Simulation summary

r²SCAN run on paracostibite cobalt antimony sulfide finished: stiffness matrix element C44 = 73.5 GPa, stiffness matrix element C55 = 80.6 GPa, stiffness matrix element C66 = 84.0 GPa
r²SCAN run on CuAl (Cm) finished: stiffness matrix element C46 = -16.7 GPa
r2SCAN+rVV10 run on Bi5Se5S2 (C2/m) finished: stiffness matrix element C46 = 0.0 GPa
r²SCAN run on Zr₁₁Os₄ (Fm3̄m) finished: stiffness matrix element C11 = 203 GPa, stiffness matrix element C12 = 113 GPa, stiffness matrix element C44 = 40.8 GPa
r²SCAN run on Mn3GeC (Cmcm) finished: stiffness matrix element C44 = 84.2 GPa, stiffness matrix element C55 = 95.0 GPa, stiffness matrix element C66 = 107 GPa
r²SCAN run on MgNiRh (Imma) finished: stiffness matrix element C44 = 83.2 GPa, stiffness matrix element C55 = 96.5 GPa, stiffness matrix element C66 = 56.5 GPa
r2SCAN+rVV10 run on CrSbTe₃ (Pnma) finished: stiffness matrix element C44 = 14.6 GPa, stiffness matrix element C55 = 18.4 GPa, stiffness matrix element C66 = 31.9 GPa
r2SCAN+rVV10 run on C₂H₆CdCl₂N₁₀ (P2₁/c) finished: stiffness matrix element C11 = 28.7 GPa, stiffness matrix element C12 = 12.6 GPa, stiffness matrix element C13 = 16.6 GPa, stiffness matrix element C22 = 50.1 GPa, stiffness matrix element C23 = 23.5 GPa, stiffness matrix element C33 = 38.3 GPa
r²SCAN run on Cu₅Ag (Pmmm) finished: stiffness matrix element C11 = 235 GPa, stiffness matrix element C12 = 132 GPa, stiffness matrix element C13 = 90.4 GPa, stiffness matrix element C22 = 166 GPa, stiffness matrix element C23 = 141 GPa, stiffness matrix element C33 = 194 GPa
r²SCAN run on TiCu₄In (F4̄3m) finished: stiffness matrix element C11 = 196 GPa, stiffness matrix element C12 = 106 GPa, stiffness matrix element C44 = 69.1 GPa
r2SCAN+rVV10 run on P₂TeS₆ (R3) finished: stiffness matrix element C15 = -4.7 GPa
r2SCAN+U run on SrCaV(PO4)2 (P-1) finished: stiffness matrix element C11 = 144 GPa, stiffness matrix element C12 = 50.7 GPa, stiffness matrix element C13 = 63.0 GPa, stiffness matrix element C22 = 130 GPa, stiffness matrix element C23 = 51.3 GPa, stiffness matrix element C33 = 140 GPa